Simulation summary

amorphous Ni36Al24N40 (melt-quenched, begun with parallel moments, atoms at rest) was studied in PBEsol + Kubo-Greenwood (remark: this method missed its lab check on glasses; the true value may be far higher, owing to localization; functionals differ widely on it; some light atoms bonded to each other; its elements have begun to separate, so it may depend on the cell's size; not fully relaxed; a learned potential made the glass), where its residual resistivity of one spin channel alone (spin parallel to the starting moments) equals 960 μΩ cm and its residual resistivity of one spin channel alone (spin antiparallel to the starting moments) equals 950 μΩ cm. Chemical (antisite) disorder in Ni₃Al (trinickel aluminide) (Pm3̄m) (long-range order 0.90, with 1 for full order and 0 for random, initialized ferromagnetically, frozen ions, averaged over crystal directions) was studied in LDA + Kubo-Greenwood on PBEsol geometries (remark: not checked against measurements; spin-orbit coupling, which is left out, would probably raise it; functionals differ widely on it; any ferromagnetism of this host is weak, and may not be real), where its residual resistivity of one spin channel alone (spin parallel to the starting moments) equals 95 μΩ cm and its residual resistivity of one spin channel alone (spin antiparallel to the starting moments) equals 130 μΩ cm. Within LDA + Kubo-Greenwood on PBEsol geometries, randomly distributed Al vacancies in CoAl (cobalt aluminide) (Pm3̄m) (2.8 per 100 lattice sites, i.e. 6% of the Al sublattice, ferromagnetic initialization, static lattice, directionally averaged) (remark: the extrapolation to zero broadening is over 20% unsure) is found to have a residual resistivity of one spin channel alone (spin parallel to the starting moments) of 56 μΩ cm and a residual resistivity of one spin channel alone (spin antiparallel to the starting moments) of 58 μΩ cm. Within LDA + Kubo-Greenwood on PBEsol geometries, Ta randomly substituted for Al in NiAl (nickel monoaluminide) (Pm3̄m) (11.8 per 100 lattice sites, i.e. 24% of the Al sublattice, ferromagnetic initialization, static lattice, directionally averaged) is found to have a residual resistivity of one spin channel alone (spin parallel to the starting moments) of 220 μΩ cm and a residual resistivity of one spin channel alone (spin antiparallel to the starting moments) of 220 μΩ cm. Within LDA + Kubo-Greenwood on PBEsol geometries, randomly placed Os atoms on Al sites in OsAl (Pm-3m) (6.1 per 100 lattice sites, or 12% of the Al sites, begun with parallel moments, atoms at rest, averaged over directions) (remark: spin-orbit coupling, which is left out, would probably raise it; relaxed without spin) is found to have a residual resistivity of one spin channel alone (spin parallel to the starting moments) of 100 μΩ cm and a residual resistivity of one spin channel alone (spin antiparallel to the starting moments) of 99 μΩ cm. Si randomly substituted for Co in Co₂Si (dicobalt silicide) (Pnma) (12.0 per 100 lattice sites, i.e. 18% of the Co sublattice, ferromagnetic initialization, static lattice, directionally averaged) was studied in PBEsol + Kubo-Greenwood (remark: may be somewhat high, as the method gives the perfect crystal a resistivity too; the host has few or slow carriers, so it may be off severalfold; any ferromagnetism of this host is weak, and may not be real; a cell changed shape, which a film might not allow), where its residual resistivity of one spin channel alone (spin parallel to the starting moments) equals 390 μΩ cm and its residual resistivity of one spin channel alone (spin antiparallel to the starting moments) equals 430 μΩ cm. V randomly substituted for Ni in NiSi (nickel monosilicide) (Pnma) (3.1 per 100 lattice sites, i.e. 6% of the Ni sublattice, ferromagnetic initialization, static lattice, directionally averaged) was studied in LDA + Kubo-Greenwood on PBEsol geometries, where its residual resistivity of one spin channel alone (spin parallel to the starting moments) equals 190 μΩ cm and its residual resistivity of one spin channel alone (spin antiparallel to the starting moments) equals 190 μΩ cm.